Calculated properties

Q: What does HSE give for HfZrW2Ag2 (Imma) (remark: doubtful: it includes the strain energy of another functional's geometry)?
A: The mixing enthalpy with respect to P4/nmm HfWAg and P4/nmm ZrWAg is 0.524 meV atom⁻¹.